{"compound": "perovskite SrTiO3 with 4 Ca for Sr in 8 formula units", "system": "one quasi-random cell, (111) film at -2% biaxial strain, space group P1", "method": "DFT-PBEsol", "remark": "not checked against measurements; the perovskite cell's tilts and polarity may come from its cation order", "strain energy relative to the stress-free cell [meV per formula unit]": 49.4}
{"compound": "Ruddlesden-Popper-type Ba3Hf2O7", "system": "(001) orientation, film under -2% biaxial strain, in Ccce", "method": "DFT-PBEsol", "remark": "not checked against measurements", "strain energy relative to the stress-free cell [meV per formula unit]": 146.2, "mean in-plane stress (positive if tensile) [GPa]": -5.8}